Calculated properties

- amorphous In-Ga-Zn oxide (In:Ga:Zn = 3:2:1), O atom (neighbours Zn at 1.92 Å (which has 5 O), In at 2.14 Å (5 O), In at 2.28 Å (6 O), In at 2.44 Å (5 O)), defect-free, quenched sample 4: HSE06 ΔSCF on r²SCAN geometries (remark: not checked against measurements; a learned potential made the glass) O 1s core-level binding energy shift relative to the O average in the defect-free film -0.37 eV
- wurtzite GaN (P63mc), P on N's site next to a vacancy of N, net spin 1 μB at charge +2 and 0 μB at charge +1: HSE06 hybrid DFT (remark: one charge is never the lowest (negative U); such values missed their lab check) spectral width of the emission at T = 0 K (e⁻ capture, initial q = +2) 0.41 eV
- isolated slab with 6 metal-atom layers built from bulk P21/c HfO2 in the (-111) orientation, with 2 H2O taken up on each face, doped with 2 N for O and 1 O vacancy per 44 Å² cell, dopants in the outermost cation layer: one-shot HSE06 on r²SCAN+rVV10 orbitals and geometries (remark: not checked against measurements; sensitive to the arrangement of H; the k-mesh can miss a band edge) dopant-side surface ionization potential 6.38 eV, IP (far surface) 7.17 eV, EEA at the dopant-side face 0.78 eV, electron affinity (E_vac − EC), far face 1.56 eV, calculated band gap (counting any surface states) 5.6 eV
- α-cristobalite SiO2(101) with 4.9 single silanols per nm², band of the O-C stretch of CH3 bonded to O (the 2nd highest in wavenumber of 3 such; one mode per cell) at the reacting site before the step O-Hf(OMe)3* + H2S → O-Hf(OMe)2(SH)* + MeOH (earlier: Hf(OMe)4 monomer binds at O-H and loses OMe as MeOH), 1.6 nm² cell: DFT (PBEsol) (remark: such values missed their lab check in r2SCAN+rVV10) harmonic vibrational frequency 1104 cm^-1
- gaseous TaO2, name: tantalum dioxide: B2GP-PLYP-D3(BJ)//ωB97X-D3(BJ) (remark: this method's mean absolute error is over its lab check's limit; lacks much of the ion's spin-orbit lowering) EA_adiab 2.15 eV
- amorphous oxide with a metal composition of In:Ga:Zn = 1:2:1, Zn atom (bonded to 4 O at 1.94 to 2.08 Å) (the lower in coupling of 2 such), defect-free, quenched sample 7: LAK on r²SCAN geometries (remark: such values missed their lab check; a learned potential made the glass) nuclear quadrupole coupling constant C_Q of ⁶⁷Zn 15.2 MHz
- the reaction Ta((CH3)3CN)(N(CH3)2)3(NH3)* → Ta((CH3)3CN)(N(CH3)2)3(NH2)* + H* on N-terminated ε-TaN(10-11): harmonic transition-state theory on RPBE//rev-vdW-DF2 (remark: a pose with a barely broken bond is lower; further bonds break past the saddle) decadic logarithm of the forward rate coefficient in s⁻¹ at 200 °C 9.6, decadic logarithm of the forward rate coefficient in s⁻¹ at 300 °C 10.3, decadic logarithm of the forward rate coefficient in s⁻¹ at 400 °C 10.7
- diffusion of the interstitial O along the coincidence interface of tetragonal MoSi2(110) with N-terminated TiN(111), matched at 4:9 surface cells, rotated by 0.1°, TiN strained by 0.9% and 0.6%: DFT (PBEsol) (remark: the same calculation in r2SCAN missed its lab check; an idealized interface) E_segr vs the same defect in bulk MoSi2 (<0 = bound) -3.37 eV
- Al7 B1 N8 (Cm, no. 8), Br_N, an ordered alloy, on the 2a site with 1 B + 3 Al neighbours at a mean 1.83 Å: r2SCAN meta-GGA (remark: this charge state isn't settled; may be far off, from a poor partition) Bader charge on Br for defect charge state q = +2 -0.91 e, Bader charge on Br for defect charge state q = 0 -0.98 e, Bader charge on Br for defect charge state q = -2 -0.95 e
- aqueous Si-N bond scission in Si(OH)3-NHSiH3 (a cluster representing silicon nitride) by H3PO4 in the presence of H3O⁺, 3 further explicit waters, etchant at 1 mol/L, its parts already together, associative path: PBE0-D3(BJ)/SMD//B3LYP-D4 (remark: this method missed its lab check) Gibbs free energy of the reactant complex relative to the separated reactants at 25 °C 6.9 kJ mol⁻¹, Gibbs energy of activation Δ‡G for TS1 measured from the isolated reactants (formation of the Si-O bond, 25 °C) 36.7 kJ mol⁻¹, Gibbs free energy of the intermediate (adduct) relative to the separated reactants at 25 °C 1.3 kJ mol⁻¹, G(TS2) − G(separated reactants) for the Si–N bond-breaking step at 25 °C 19.1 kJ mol⁻¹, ΔG(separated reactants → product complex) at 25 °C -49.3 kJ mol⁻¹
- gaseous MgCl, name: magnesium monochloride: binary-encounter-Bethe (BEB) theory on G0W0 levels//ωB97X-D3(BJ) (remark: this method missed its lab check) peak total electron-impact ionisation cross-section 7.20 Å²
- amorphous In-Ga-Zn oxide (In:Ga:Zn = 2:3:1), O atom (bonded to 1 In, 1 Ga and 1 Zn at 1.89 to 2.11 Å), defect-free, quenched sample 6: LAK on r²SCAN geometries (remark: such values missed their lab check; a learned potential made the glass) NQCC C_Q for ¹⁷O 4.45 MHz
- thermal ALD process for MoSi2 with a MoBr4 dose, then a Si2H6 dose, on Mo/Si-terminated tetragonal MoSi2(110), doses: 10 Pa for 2 s then 100 Pa for 10 s, with 5 s purges: a mean-field microkinetic model on optB88-vdW//rev-vdW-DF2 (worse than guessing on published processes) (remark: this model missed its lab check; growth from the precursor alone may be false; a dose's limit may be the assumed depth at some temperatures; near this end, the outcome rests on a by-product's vapour pressure, which is very unsure) highest temperature of the ALD window, scanned from 50 to 400 °C 400 °C
- gaseous (CH2SiCl2)2, name: 1,1,3,3-tetrachloro-1,3-disilacyclobutane: binary-encounter-Bethe (BEB) theory on G0W0 levels//ωB97X-D3(BJ) (remark: this method missed its lab check) peak total electron-impact ionisation cross-section 24.5 Å²
- V solute at the Σ5(310)[001] STGB in bcc Mo, one solute atom per 0.78 nm²: DFT (PBEsol) (remark: only its sign in r2SCAN was checked against measurements) free-surface minus interface segregation energy per solute atom (Rice-Wang, negative = embrittling), with the most stable site on either fracture surface -0.07 eV
- Ru at the grain boundary of a Σ7 (321)[-111] symmetric tilt bicrystal of fcc Rh, substituting for Rh, 3.7 solute atoms per nm²: r2SCAN meta-GGA min. Ru-Rh interatomic distance, d_min 2.47 Å, Bader charge of the Ru solute 0.23 e, increase in normal expansion over the pure, solute-free grain boundary -0.01 Å
- clean Co(0001), ordered monolayer of the carboxylic acid C7H5F9O2 (R-COOH → RCOO* + ½ H2, R = 1H,1H,2H,2H-perfluorohexyl), 2.72 molecules per nm², 1 per cell: optB88-vdW on rev-vdW-DF2 geometries (remark: this kind of calculation missed its lab check; such changes were mostly too negative; noisy by about 0.05 eV) change in work function after coating (Δφ) -0.57 eV
- 4H-SiC (P63mc), S on C's site next to Ti on Si's site, in its lowest form at each charge: HSE06 hybrid DFT (remark: not checked against measurements) formation energy change ΔE_form of the defect in charge state 0 for a -1.5% hydrostatic change in cell volume 338 meV, formation energy change ΔE_form of the defect in charge state 0 for a +1.5% hydrostatic change in cell volume -332 meV, change in defect formation energy at -2% biaxial strain in the (001) plane for charge state 0 988 meV, change in defect formation energy at +2% biaxial strain in the (001) plane for charge state 0 -992 meV, ΔE_form (-1% strain, uniaxial stress ∥ [100], q = 0, most stable orientation) 190 meV, ΔE_form (+1% strain, uniaxial stress ∥ [100], q = 0, most stable orientation) -202 meV
- a-InGaZnO4 with 6.9 surface OH sites per nm², band of the rock of CH3 bonded to C (mixed with the skeletal bend at Al bonded to C and three O; the 4th highest in wavenumber of 4 such; one mode per cell) at the reacting site before the step O-AlMe(OiPr)* + H2O → O-Al(OH)(OiPr)* + CH4 (earlier: AlMe2(OiPr) monomer binds at O-H and loses Me as CH4), 1.2 nm² cell: DFT (PBEsol) (remark: such values missed their lab check in r2SCAN+rVV10; one small patch, and a learned potential made the glass) harmonic vibrational frequency 436 cm^-1
- heavily beryllium-doped BAs (F-43m, 1.1×10²¹ dopant atoms/cm³ on 3.12% of the boron sites), periodic array of neutral dopants, at the undoped r2SCAN lattice, no spin-orbit coupling: TASK on r²SCAN geometries (remark: not checked against measurements) penetration of the Fermi level into the valence band of the impurity-free host with as many holes in a uniform negative background 0.440 eV
- dissociation of adsorbed HF into F and H on the mixed Al/Ir-terminated (110) surface of IrAl at a precoverage of 11.7 F per nm², 1.02 nm² cell: harmonic transition-state theory on r²SCAN+rVV10//rev-vdW-DF2 (remark: the same calculation in rev-vdW-DF2 missed its lab check on clean surfaces' barriers; the surface itself rearranges; the layer rearranges into a lower form than its reference; the layer has a lower arrangement that the search missed; counts from the reactant's rearranged layer; the top may be too high, as its layer is in a higher form than the reactant's; may include a further rebuilding of the surface) decadic logarithm of the forward rate coefficient in s⁻¹ at 200 °C 9.0, decadic logarithm of the forward rate coefficient in s⁻¹ at 300 °C 9.8, decadic logarithm of the forward rate coefficient in s⁻¹ at 400 °C 10.3
- bare alpha-Al2O3 (0001), surface O atom (bonded to 3 Al, and to Al of the adsorbate; 0.1 Å below the adsorbate-free surface's top heavy atom; one of 3 alike) beside intact adsorbed Al(NMe2)3, coverage 0.73 per nm²: HSE06 ΔSCF on r²SCAN+rVV10 geometries (remark: its lab check passed, but had no case like this; partly dissociated, with a bond stretched by over 18%) BE(O 1s) relative to E_vac of the surface prior to adsorption (single-line experimental calibration) 535.99 eV, O 1s chemical shift referenced to the substrate's own O 1s line 0.75 eV
- a shorted capacitor of wurtzite Al0.67Sc0.33N (0001) between Ti-ended TiN(111) electrodes, 8 cation planes thick, ordered alloy with zigzag chains of the rarer cation, rock-salt TiN strained to fit the film, abrupt single-domain model, with 1/3 H added for each outermost cation at its top interface, polarized away from the top interface, at the interface that the polarization points away from: r²SCAN+rVV10 (remark: not checked against measurements; the electrode is strained by up to 5.6%) interface distance d from the film's terminal cations to the electrode's first atomic layer 2.52 Å, first-layer buckling of the electrode 0.08 Å, net charge of the nearer electrode half by Bader partitioning, normalised to interface area 7.66 e/nm², Bader atomic charge averaged over the film's outermost H atoms -0.64 e, Bader atomic charge averaged over the film's outermost N atoms -2.16 e, furthest extent of the film's hydrogen beyond its last cation layer towards the electrode 1.79 Å
- monoclinic ZrO2, Mg_Zr–Cl_O pair, charge 0, spin 1/2, on the O site with 3 Zr at a mean 2.09 Å, about C1 symmetry, nucleus: Zr with 7 O at 2.05 to 2.33 Å, 2.15 Å from the atom with the most spin: PBEsol on HSE06 geometries (remark: this charge is never the stable one; the isotropic part is numerically unsure by about 3 MHz; the isotropic part lacks core polarization) ⁹¹Zr Fermi contact term A_iso 8.78 MHz